{"formula": "α-AlF3(11-20)", "case": "reaction AlBr* + F* + SiBr4(g) → AlBr2* + SiFBr3(g) at a top Al atom (originally bonded to 5 F), 1.39 nm² cell", "xc": "RPBE//r²SCAN+rVV10", "remark": "not checked against measurements; a state may be metastable", "reaction energy of the ligand's uptake [eV]": 0.60}
{"formula": "Si-Si bond cleavage in SiH(SiH₃)(OH)-SiH₃ (a cluster model of silicon) by NH₂O⁻ in aqueous solution", "case": "3 additional explicit H₂O, etchant at 1 mol L⁻¹, associative reaction path", "xc": "DLPNO-CCSD(T)/CBS//B3LYP-D4 plus ωB97M-V/SMD solvation", "remark": "this method missed its lab check", "Gibbs energy of the product complex relative to the separated reactants (25 °C) [kJ/mol]": -105.3}